According to GGA-PBE, HfN3NbV (Imm2) (at 16 GPa) has a density of states within about 0.2 eV of the Fermi level of 0.470 states/eV per atom.
According to GGA-PBEsol, AgAuCu2 (P3m1) (-1.2% biaxial strain in the (10-10) plane) has a density of states within about 0.2 eV of the Fermi level of 0.296 states/eV per atom and a mean Fermi velocity of 11.07 10⁵ m/s.
According to GGA-PBE, CHf2In MAX phase (-1.2% uniaxial strain along [1-100]) has a density of states within about 0.2 eV of the Fermi level of 0.248 states/eV per atom, an energy relative to the unstrained cell of 2.052 meV/atom and a uniaxial stress, positive in tension of -3.106 GPa.
According to LDA, Ga3N2Sb (P3m1) (+1.5% biaxial strain in the (0001) plane) (remark: doubtful: the k-mesh, or the interpolation on it, may be too coarse) has a density of states within about 0.2 eV of the Fermi level of 0.189 states/eV per atom.
At the GGA-PBEsol level, BaCd4Si4Sr (Cm) (+3% biaxial strain in the (001) plane) shows a density of states within about 0.2 eV of the Fermi level of 0.329 states/eV per atom, an energy relative to the unstrained cell of 14.36 meV/atom and a mean in-plane stress, positive in tension of 3.239 GPa.
At the LDA level, ReSe4Ti (P-6m2) (at 0.5 GPa) shows a density of states within about 0.2 eV of the Fermi level of 0.761 states/eV per atom and a largest spin moment on one atom of 0.000 μB.
At the GGA-PBEsol level, CaCuOS (Pmmm) (remark: doubtful) shows a density of states within about 0.2 eV of the Fermi level of 0.230 states/eV per atom.
At the optB88-vdW level, Cd2S3Sn2Te (P3m1) (on the lattice of Cd2Zn2S3Te) shows a density of states within about 0.2 eV of the Fermi level of 0.312 states/eV per atom.